DFT results

tetragonal ordered In₀.₆Ga₀.₄P₀.₈As₀.₂ [I4̄m2, No. 119], at 6 GPa / DFT (PBEsol) / calculated energy band gap 0.93 eV
post-perovskite CaPtO₃, shear strain of +2.25% between the [100] and [010] directions / r2SCAN meta-GGA / mean distance to the closest neighbouring atom 2.082 Å / shortest O–neighbor distance in the first coordination shell 2.019 Å / d_max from O to its first coordination shell 2.060 Å
tetragonal SrZrN₂ [I4̄2d, No. 122], at 6 GPa / DFT (PBEsol) / hole conductivity effective mass (directional harmonic mean) 0.939 m_e
YOI [R-3m] / DFT-LDA / calculated lowest direct bandgap 2.262 eV
cubic Sr₂RuAlS₆ [Fm3̄m, No. 225] / PBEsol+DMFT / maximum long-time d-shell magnetic moment in the paramagnetic phase 0.483 μ_B / highest instantaneous on-site magnetic moment of the d electrons 1.544 μ_B / mass enhancement m*/m 1.169
BaCuIn [C2/m] / PET-OMat-S (machine-learned potential) / Hill-averaged shear modulus GH 16.02 GPa / VRH-averaged elastic modulus E 41.25 GPa / ν_VRH 0.288 / aggregate compressional wave velocity VP 3.000 km/s / aggregate shear-wave velocity VS 1.638 km/s / Debye temperature from elastic wave velocities 176.5 K
Au2CuZn [P4/mmm] / HSE06 hybrid DFT / DOS within ~0.2 eV of EF 0.222 states/eV per atom
rhombohedral TiSn₃S₇Se [R3m, No. 160] / r2SCAN meta-GGA / formation energy per atom -0.69 eV atom⁻¹
monoclinic AuNiS₂ [P2/c, No. 13] / DFT (PBEsol) (remark: without LO-TO splitting) / ω_max(Γ) 388 cm-1
hexagonal W₃GaC₂ [P6₃/mmc, No. 194], at 16 GPa / AM05 / DOS within ~0.4 eV of EF 0.574 states/eV per atom
Hf3TiRu2 [Amm2] / rVV10 / DOS within ~0.2 eV of EF 0.954 states/eV per atom
tetragonal CsRbReO₄ [I4̄, No. 82] / CHGNet 0.3.0+D3(BJ) (machine-learned potential) / volume per atom 30.8 Å³/atom